crystal & symmetry & system & functional & remark & result \\
\hline
sodium chromium selenide NaCrSe$_{2}$ & R3m & (11$\bar{2}$0) face, 5.6 Å thick film & r2SCAN meta-GGA & - & maximum local spin moment 3.247 μ_B \\
HgZn4Te5 & R3m & (11-20) surface, 6.5 Å film & r2SCAN meta-GGA & - & E$_{surf}$ 0.3 J m⁻² \\
Rh-Cu compound Rh$_{2}$Cu$_{5}$ & C2/c & (100) face, 11.4 Å thick film & HSE06 hybrid DFT & - & WF 4.3 eV \\
Mg$_{3}$Cd$_{5}$S$_{6}$Se$_{2}$ & Cm & neutral point defect Li$_{i}$, 32-atom host supercell & r2SCAN meta-GGA & - & largest atomic shift in the host crystal 0.193 Å \\
scandium hafnium telluride ScHfTe$_{4}$ & P2/m & two-dimensional (2D) nanosheet, 1 monolayer & HSE06+D3(BJ) & - & WF 5.9 eV \\
(110) SrHN surface & I4mm & 10.6 Å thick film & HSE06 hybrid DFT & - & slab thickness between the outermost nuclei 9.861 Å; shortest interatomic distance 1.029 Å \\
yttrium aluminum oxide YAl$_{3}$O$_{6}$ & - & film with its surfaces parallel to the (100) planes, around 10 Å in thickness, indices relative to the ordered structure's axes, outermost Al exchanged for In & HSE06 hybrid DFT & doubtful: the cells may differ in a second way, such as a distortion that only some of them made, so their differences needn't come from the stated change & IP 5.6 eV \\
Nb$_{2}$Mo$_{2}$S$_{7}$Se & P3m1 & neutral point defect Va$_{S}$ (site 7 of 7), supercell size: 36 atoms, reference: pure elements & TM & doubtful: it includes the strain energy of another functional's geometry & E$_{f}$ 3.0 eV \\
Pt-Cu compound PtCu$_{5}$ & Cm & point defect Li$_{Cu}$ (site 5 of 5), 1 out of 30 & DFT (PBEsol) & - & density of states N(E) averaged over approximately E$_{F}$ ± 0.4 eV 0.383 states/eV per atom \\
vanadium aluminum oxide VAl$_{4}$O$_{7}$ & Cmcm & neutral point defect O$_{i}$, 24-atom host supercell & HSE06 hybrid DFT & - & calculated largest gap near E$_{F}$ 2.565 eV; calculated gap between the highest occupied and lowest unoccupied levels 2.565 eV; cell spin magnetic moment 4 μ_B; maximum local spin moment 1.646 μ_B \\
LaInOSe$_{2}$ & Aem2 & neutral point defect Va$_{La}$, supercell size: 30 atoms, reference: pure elements & r²SCAN+D4 & doubtful: it includes the strain energy of another functional's geometry & E$_{f}$ 12.3 eV \\
gadolinium tantalum niobium oxide Gd$_{2}$TaNbO$_{8}$ & P2 & - & HSE06 hybrid DFT & - & calculated band gap E$_{g}$ 5.1 eV \\
LaPt6Ga4 & P-6m2 & Li substituting for Ga (9-fold site), 1 in 12 & DFT (PBEsol) & - & density of states N(E) averaged over approximately E$_{F}$ ± 0.4 eV 0.394 states/eV per atom \\
Hf$_{2}$Mo$_{2}$C$_{3}$Si & P3m1 & point defect P$_{C}$ (site 1 of 6), doped with 16.7% phosphorus & HISS & - & density of states N(E) averaged over approximately E$_{F}$ ± 0.4 eV 0.329 states/eV per atom \\
Sb$_{4}$Te$_{3}$ & R$\bar{3}$m & - & HSE06 hybrid DFT & - & calculated gap between the highest occupied and lowest unoccupied levels 0.026 eV \\
magnesium lead tin selenide MgPb$_{2}$Sn$_{2}$Se$_{5}$ & Imm2 & (100) face, 8.3 Å thick film & DFT (PBEsol) & - & IP 4.5 eV \\